formula  space group  system  theory  result
N2H8NaAlF6  Fm-3m  -  r2SCAN  average QTAIM charge of Na 0.92 e; average QTAIM charge of Al 2.63 e; average QTAIM charge of N -1.14 e; average QTAIM charge of H 0.51 e; average QTAIM charge of F -0.88 e
SnSr2S4  Pnma  119Sn Mössbauer spectroscopy  r²SCAN+rVV10  Sn isomer shift relative to CaSnO3 or SnO2 1.23 mm/s; Sn quadrupole splitting 0.31 mm/s; principal EFG component Vzz at the Sn site -3.57 ×10²¹ V/m²; EFG asymmetry (Sn) 0.47
Ta2Nb8Rh  C2/m  -  r2SCAN  bare Drude plasma energy 5.04 eV; minimum Drude plasma frequency over polarization directions 4.75 eV; lowest bulk plasmon energy 13.48 eV; negative of the ratio of the real to the imaginary part of the permittivity at 633 nm 0.47; solar absorptance αs (opaque) 30 %; T_vis of a 10 nm film 19 %
RuCd2MgO6  P21/c  -  r2SCAN  μ_0M_s 0.21 T; spin polarization of the density of states at the Fermi level 100 %
Rh2Cr  I4/mmm  -  r2SCAN  mean Bader atomic volume of chromium 10.0 Å³; mean Bader atomic volume of rhodium 15.3 Å³
CaAg2Rb2Br6  C2/m  -  r²SCAN+rVV10  principal EFG component Vzz at the Rb site -1.09 ×10²¹ V/m²; EFG asymmetry (Rb) 0.24; absolute value of eQV_zz/h at the rubidium nucleus 3.51 MHz; highest pure quadrupole resonance frequency of rubidium 1.77 MHz; principal EFG component Vzz at the Ag site 12.4 ×10²¹ V/m²; EFG asymmetry (Ag) 0.51
Ag6VF12  R-3  -  r2SCAN  net spin moment 0.0 μB/atom
RbAgGeF6  P312  -  r2SCAN  atomic volume 18 A^3/atom
Na2ZnCl2F2  C2/m  -  r2SCAN  hole eff. mass (b direction) 0.56 m₀; effective mass of holes at an angle of 6° to [10−1] 4.9 m₀; valence-band hole effective mass at an angle of 26° to the reciprocal axis c* 13 m₀
Au2TiZrGe4  P4mm  -  r2SCAN  absolute value of eQV_zz/h at the titanium nucleus 7.07 MHz; highest pure quadrupole resonance frequency of titanium 1.52 MHz
BaCu3Al2  Cmcm  -  r2SCAN  imaginary part of the interband dielectric function at 0.5 eV 81; imaginary part of the interband dielectric function at 0.75 eV 49; imaginary part of the interband dielectric function at 1 eV 35; imaginary part of the interband dielectric function at 1.25 eV 26; imaginary part of the interband dielectric function at 1.5 eV 18; imaginary part of the interband dielectric function at 2 eV 18
Cu3Cr2O8  P-1  -  HSE06  calculated bandgap energy 1.7 eV
KCu4As3O12  C2/c  -  r2SCAN  shortest As–O bond length 1.68 Å; shortest Cu–O bond length 1.92 Å; shortest K–O bond length 2.65 Å
Sn2HgSr4  R-3m  -  r2SCAN  atomic volume 37 A^3/atom
EuNi2  Fd-3m  -  r2SCAN  bare Drude plasma energy 3.11 eV; lowest bulk plasmon energy 9.14 eV; negative of the ratio of the real to the imaginary part of the permittivity at 633 nm 0.07; solar absorptance αs (opaque) 42 %; T_vis of a 10 nm film 22 %; average imaginary part of the interband relative permittivity (800–2500 nm) 36
InMg5  P-62m  -  r2SCAN  principal EFG component Vzz at the In site -0.74 ×10²¹ V/m²; EFG asymmetry (In) 0.00; absolute value of eQV_zz/h at the indium nucleus 13.7 MHz; highest pure quadrupole resonance frequency of indium 2.29 MHz